We ran DFT-PBE on PbS (P63/m) and found that its formation energy is -0.42 eV per atom. Experimentally, PbS (galena, Fm-3m) has a formation enthalpy of -98.3 kJ/mol (298.15 K).

We ran DFT (r2SCAN) on MgAuCd (P6̄2m, hexagonal) and found that its formation energy is -0.37 eV per atom.